Calculated properties

Crystal	Symmetry	System	Method	Remark	Result
CuPd	Pm-3m	in tension along [100], other stresses relaxed	RPBE	so low a stress is rough, and there may be a later peak; past the first instability in r2SCAN	true stress at 5% elongation 1.17 GPa; true stress at 6.2% elongation 1.23 GPa; true stress at 6.9% elongation 1.24 GPa; true stress at 7.5% elongation 1.26 GPa; true stress at 7.8% elongation 1.25 GPa; true stress at 8.1% elongation 1.25 GPa
α-cristobalite SiO₂(101) slab bearing 4.9 single silanols (≡Si-OH) per square nanometer of surface	-	band of the O-H stretch of OH bonded to Ru (one mode per cell) at the reacting site after the step O-Ru(C5H5)* + H2O + H2O → O-Ru(OH)* + CpH + H2O (earlier: RuCp2 binds at O-H and loses Cp as CpH), 1.6 nm² cell	DFT (PBEsol)	the product may have lower forms	mean bond distance of the stretching bonds 0.972 Å
pseudomorphic Al0.25Ga0.75N on GaN(0001)	-	N atom (bonded to 4 Ga at 1.86 to 2.01 Å; 3.2 Å from the defect's centre; 4.2 Å into the GaN from the interface at the Ga face (0001) of GaN) at an N vacancy (charge +3; 4.2 Å into the GaN from the interface at the Ga face (0001) of GaN) in a stack	r²SCAN ΔSCF on HSE06 geometries	atoms' shifts narrowly missed their lab check; one small model of the interface; the alloy is an ordered stand-in	N 1s core-level shift relative to the same atom in the defect-free structure 1.22 eV
gas-phase reaction ZrClI₃ + HI → ZrI₄ + HCl	-	-	CCSD(T)//ωB97X-D3(BJ)	the same calculation in ωB97M-V missed its lab check on activation energies; its basis overbinds saddles with such heavy atoms, so the barrier is probably too low	298 K activation enthalpy for the singlet channel measured from the separated-reactant asymptote 32.2 kJ/mol
atomic Cl on N-precovered Ir(111) (3.9 N/nm²)	-	1.03 nm² cell	r²SCAN+rVV10//rev-vdW-DF2	the same calculation in rev-vdW-DF2 missed its lab check on clean surfaces	ΔE_ads (negative for stable adsorption) -3.03 eV; adsorption energy relative to that on the clean surface (positive = destabilized) 0.37 eV
4H-SiC(000-1), with one H on each top C atom	-	etch step (*Si)3CH + F(g) → (*Si)3C• + HF(g) (F• taking H), 0.98 nm² cell	rev-vdW-DF2//r²SCAN+rVV10	r2SCAN+rVV10 missed its lab check on barriers; no saddle was found; on the hexagonally stacked one of this polytype's two terraces; semilocal DFT tends to lower or remove radicals' barriers; the barrier from the intact adsorbed state is unknown	overall energy barrier, desorption included (largest energy rise from any state to any later state) 0.47 eV
amorphous gallium zinc oxide with an atomic Ga:Zn ratio of 5:1	-	Ga atom (bonded to 4 O; 3.92 Å from the defect) at an O vacancy holding two H (charge 0; as two H on metals; the missing O was bonded to 3 Ga; nearest metals Ga at 1.7 Å, Ga at 1.9 Å, Ga at 2.0 Å, Ga at 3.2 Å and Zn at 3.2 Å)	r2SCAN meta-GGA	such values missed their lab check; a learned potential made the glass; includes a lasting rearrangement of the glass	C_Q(⁷¹Ga) -7.2 MHz; η (EFG) 0.85
hydrolytic cleavage of the silicon–oxygen bond of the SiO₂ model compound Si(OH)₃-OSi(OH)₃ by H2O in an aqueous medium	-	6 further explicit waters, in pure water, associative path	r²SCAN-D4/SMD//B3LYP-D4	this method missed its lab check	Δ‡G at 25 °C (greatest increase from the reactants or any preceding local minimum) 73.9 kJ/mol; decadic logarithm of the Eyring–Polanyi rate per bond in s⁻¹ at 25 °C in neat water -0.1